- a-GaZnO (Ga:Zn = 1:1), Ga atom (bonded to 4 O; 2.84 Å from the defect) at an O vacancy (charge 0; the missing O was bonded to 1 Ga and 2 Zn; nearest metals Ga at 1.5 Å, Zn at 1.8 Å, Zn at 2.1 Å, Ga at 2.8 Å and Ga at 3.3 Å): r2SCAN (remark: not checked against measurements; a learned potential made the glass; with the core hole its sign may differ) initial-state Ga 1s core-level binding energy shift relative to the Ga average in the defect-free film 0.32 eV, initial-state ΔBE(Ga 1s) vs. the same atom without the defect 0.12 eV
- reaction Hf(CH3O)(MeCp)* → Hf(CH3O)* + (MeCp)* on Si-terminated HfSi(210) (axes b < c < a): RPBE//rev-vdW-DF2 (remark: DFT didn't follow the whole path) E_TS − E_IS, with the adsorbed reactant as initial state 2.31 eV
- gaseous Zn(OiPr), name: isopropoxozinc: binary-encounter-Bethe (BEB) theory on G0W0 levels//ωB97X-D3(BJ) (remark: not checked against measurements) total ionization cross section at an incident electron energy of 70 eV 13.6 Å², total ionization cross section at an incident electron energy of 100 eV 13.6 Å², total ionization cross section at an incident electron energy of 200 eV 11.4 Å², total ionization cross section at an incident electron energy of 500 eV 7.14 Å², total ionization cross section at an incident electron energy of 1000 eV 4.49 Å²
- InAlP2 (space group P-4m2), C interstitial defect (C_i): r2SCAN with HSE06 band edges (remark: a lower state may be missing) (+1/0) charge transition level above the VBM 1.05 eV, (+1/0) charge transition level below the CBM 1.21 eV, (0/-1) charge transition level above the VBM 1.45 eV, (0/-1) charge transition level below the CBM 0.82 eV
- InP, pair made of a substitutional Sn impurity at the In site and the P vacancy (Sn_In–V_P), charge 0, atom: Sn with 3 P at 2.60 to 2.64 Å, part of the defect: HSE06 ΔSCF on r2SCAN geometries (remark: such values missed their lab check, which had only other elements; one k-point can split like atoms by about 0.3 eV) Sn 3d BE shift referenced to the tin-on-indium defect with charge +1 -1.25 eV
- non-crystalline Al2O3 with 7.2 F atoms per square nanometre, ligand transfer F* + B(CH3)3 → CH3* + BF(CH3)2, which hands CH3 to a top Al atom (originally bonded to 2 O and 2 F), 1.11 nm² surface cell: transition-state theory on RPBE//r2SCAN+rVV10 (remark: r2SCAN+rVV10 missed its lab check on barriers; one patch of a glass that a learned potential made; the surface is metastable, as it has a lower form) log10 of the reaction rate per free site (s⁻¹) from the gas at 1 Torr and 150 °C -12.1, log10 of the reaction rate per free site (s⁻¹) from the gas at 1 Torr and 250 °C -9.9, log10 of the reaction rate per free site (s⁻¹) from the gas at 1 Torr and 350 °C -8.3
- MoP (space group P-6m2), vacancy-assisted Ge migration, substitutional on the Mo site, paired with V_Mo: r2SCAN (remark: this method missed its lab check; a structure wasn't relaxed in its final electronic state; an upper bound) Q at fixed vacancy concentration 3.42 eV
- amorphous mixed oxide of indium, gallium and zinc in the atomic proportions 3:1:1, O atom (bonded to 4 In; 2.97 Å from the defect) at interstitial H (charge -1; as a hydroxyl; nearest metals Zn at 2.5 Å, In at 2.6 Å, In at 2.6 Å, Ga at 2.6 Å and In at 2.9 Å): LAK on r2SCAN geometries (remark: such values missed their lab check; a learned potential made the glass; metals trap two of the electrons, and in HSE06 such forms are almost never as stable as charge +1; includes a lasting rearrangement of the glass) ¹⁷O NMR quadrupolar coupling parameter C_Q 2.13 MHz
- SiH3CH3* → SiH2CH3* + H* on the Si-terminated Mo3Si(110) surface with 7.4 CH3/nm² preadsorbed, surface cell area 1.35 nm²: harmonic transition-state theory on optB88-vdW//rev-vdW-DF2 (remark: the same calculation in rev-vdW-DF2 missed its lab check on clean surfaces' barriers; the layer rearranges into a lower form than its reference; the layer has a lower arrangement that the search missed; the layer rearranges into a higher form than its reference, and a lower one may exist) 300 °C reverse rate constant per site at unit coverages, log10(k/s⁻¹) 7.8
- Cu(CF3C(O)CC(CF3)O) adsorbed on Al/Cu-terminated η2-CuAl(001) (axes b < c < a): RPBE//rev-vdW-DF2 (remark: the same calculation in rev-vdW-DF2 missed its lab check) formation energy E_f with respect to solid copper and gaseous H2O, CH4, HF and H2 11.09 eV
- 4H-SiC(0001):H (1 H per top Si), etch step (*C)3Si• + CH2F2(g) → (*C)3SiF + CH2F(g) (the dangling bond taking F from CH2F2), 0.98 nm² surface cell: r2SCAN+rVV10 (remark: on the hexagonally stacked one of this polytype's two terraces) ZPE correction to the activation energy from the adsorbed state -0.08 eV, transition-state ZPVE relative to that of the separated reactants -0.06 eV, ΔE_ZPE of adsorption into the pre-reaction state 0.02 eV, ΔZPE of reaction (isolated reactants to isolated products) -0.13 eV
- an intermediate of the gas-phase ligand exchange HfF4 + SnCl4 → HfClF3 + SnCl3F, singlet, with both the old and the new bonds: PBE0-D3(BJ)//ωB97X-D3(BJ) (remark: not checked against measurements) 298 K enthalpy referenced to the isolated reactants -24.4 kJ/mol
- Pca2₁ HfO2 with 6.25% Lu on cation sites, compensated by vacancies on 1.56% of O sites, (111) growth plane, +2% biaxial strain, disorder represented by a single quasi-random Hf30Lu2O63 supercell: LDA (remark: not checked against measurements) a lattice parameter 5.227 Å, lattice constant b 5.028 Å, c 5.057 Å
- Si-N bond breaking by F⁻(aq) in SiCN modeled as a SiF3-N(CH3)SiH3 cluster, 3 additional explicit water molecules, 1 M etchant, associative mechanism: ωB97M-V/SMD//B3LYP-D4 (remark: this method missed its lab check; the change with temperature is unreliable; ωB97M-V's Si-N barriers are far below those from measured etch rates) Gibbs free energy barrier at 80 °C (largest rise from the reactants or any preceding minimum) 44.7 kJ/mol, decadic logarithm of the Eyring–Polanyi rate per bond in s⁻¹ at 80 °C with etchant at 1 mol dm⁻³ 6.3
- Mo (space group Im-3m), (100) cleavage through a layer of substitutional Pb on Mo sites, Pb coverage 2.52 atoms nm⁻² or 1 per 4 primitive 1×1 cells, no net cell charge, cleavage through a 1.58 Å interlayer gap: PBEsol on rescaled r2SCAN geometries (remark: not checked against measurements; may be of another magnetic state) change in rigid work of separation per Pb atom relative to the pure crystal -3.54 eV, critical stress σ_c for rigid cleavage, estimated at the r²SCAN peak-stress opening 34.7 GPa, peak traction change Δσ_max/σ_max,0 relative to the pure crystal (estimated at the r²SCAN peak opening) -17.8 %
- H-covered Si(111), reaction GeH3(g) + H* → GeH4(g) (abstraction by a radical) at a surface Si atom, 1.15 nm² cell: r2SCAN+rVV10 zero-point energy correction to the activation energy from the adsorbed state -0.06 eV, change in the transition-state energy on including ZPE, versus separated reactants -0.02 eV, ZPE(adsorbed state before reaction) − ZPE(separated reactants) 0.04 eV, ΔZPE of reaction (separated reactants → separated products) 0.05 eV
- gas-phase ion-pair formation e⁻ + GaCl2(hfac) → GaCl2⁺ + hfac⁻ + e⁻, hfac: hexafluoroacetylacetonato: r2SCAN-D4//ωB97X-D3(BJ) (remark: not checked against measurements) thermodynamic threshold (T = 0 K) 8.58 eV
- α-cristobalite SiO2(101) with 4.9 single silanols per nm², band of the Si-O stretch of OH bonded to Si (mixed with the bend of OH bonded to Ge; motion of the slab's own bonds; 4 modes per cell) at the reacting site before the step Ge-O-H* + Hf(NMe2)4 → Ge-O-Hf(NMe2)3* + HNMe2 (earlier: GeCl4 binds at O-H and loses Cl as HCl, then H2O replaces the grafted group's Cl with OH, releasing HCl (three times)), 1.6 nm² cell: PBEsol avg. bond length (stretching bonds) 1.636 Å
- bare cubic TaN(100), distorted, surface Ta atom (bonded to 5 N, and to Mo of the adsorbate; 0.5 Å below the adsorbate-free surface's top heavy atom) beside the adsorbed product of the step MoO2Cl2 → MoO2Cl* + Cl*, coverage 0.65 per nm²: r2SCAN on r2SCAN+rVV10 geometries (remark: the thin slab distorts; the surface is metastable, as it has a lower form; the program warned about the relaxation's electronic state; the product may have lower forms) ground-state q_Bader(Ta) 1.62 e, Bader charge on Ta in the core-hole state, including the charge of the hole 1.13 e
- low-density non-crystalline InGaZnO4 (mass density 5.53 g/cm³), Zn atom (bonded to 4 O; 3.72 Å from the defect) at an O vacancy holding one H (charge -1; as H on metal; the missing O was bonded to 3 In and 1 Zn; nearest metals Zn at 2.1 Å, In at 2.3 Å, In at 2.5 Å, In at 2.5 Å and In at 2.8 Å): LAK on r2SCAN geometries (remark: such values missed their lab check; a learned potential made the glass; it may ionize in a larger cell; metals trap two of the electrons, and in HSE06 such forms are almost never as stable as charge +1) ⁶⁷Zn C_Q -28.2 MHz
- reaction (Cp)* → CHCHCHCHCH* on Co/Si-terminated CoSi2(110): r2SCAN+rVV10//rev-vdW-DF2 (remark: the same calculation in rev-vdW-DF2 missed its lab check) E_TS − E_IS, with the adsorbed reactant as initial state 0.69 eV
- organosilica glass (SiCOH) with Si:CH3 = 3:1 (model composition Si30C10O55H30), reaction Si-O + HBr → Si-Br + H-O of one molecule with one Si-O bond, one typical bond, r = 1.63 Å, θ(Si–O–Si) = 144°, nearest neighbors of attacked Si: 3 O and 1 C, of leaving O: 2 Si: r2SCAN+rVV10 (remark: the glass is a bond-switching model; the attacked bond doesn't fully break; a higher saddle may lie on the way) transition-state ΔZPE with respect to the free molecule and the bare glass 0.12 eV
- OSG (SiCOH) with a Si-CH2-Si to Si-O-Si ratio of 1:3 (Si32C16O48H32 cell), reaction Si-C + HBr → Si-Br + H-C of one molecule with one Si-C bond, at one 1.87 Å Si–C linkage selected for a low-energy final state, target Si bonded to 2 O and 2 C, leaving C to 2 H and 2 Si, with Si–C–X angles of 103°, 114° and 116°: r2SCAN+rVV10 (remark: this method missed its lab check on reaction energies; the glass is a bond-switching model) overall reaction energy from the free gas molecule and guest-free glass to the product (negative if downhill) -1.13 eV
- free-standing (011) slab of polar orthorhombic (Pca21) HfO2 with 8 cation layers, polarization along c, HF adsorbed on both sides, 3 per side per 37 Å² surface cell: r2SCAN+rVV10 (remark: not checked against measurements; includes the effect of the field from its faces' net charge; the bare film is only metastable) energy of adsorption on the initially bare film, per HF (negative when energetically favoured) -2.169 eV